First-principles data

Task: estimate the harmonic transition-state theory on rev-vdW-DF2 result for Al(C$_{2}$H$_{5}$)Cl* → Al(C$_{2}$H$_{5}$)* + Cl* on the Al-terminated NiAl(100) surface (remark: this method missed its lab check on barriers).
Answer: log10 of the forward rate coefficient in s⁻¹ at 200 °C 11.5, log10 of the forward rate coefficient in s⁻¹ at 300 °C 11.7, log10 of the forward rate coefficient in s⁻¹ at 400 °C 11.9 and common logarithm of the rate constant of the back reaction in s⁻¹ per site, at 300 °C and unit coverages 7.1

Q: What does HSE06 give for Si on Ga's site next to interstitial N in wurtzite GaN (P63mc) (charge +1, spin 1/2, about Cs symmetry, nucleus: Si with 4 N at 1.69 to 1.78 Å, part of the defect, 2.61 Å from the atom with the most spin) (remark: the isotropic part lacks core polarization)?
A: The isotropic hyperfine interaction with the ²⁹Si nucleus is -103 MHz and the anisotropic ²⁹Si hyperfine constant b (A∥ = a + 2b) is -8.67 MHz.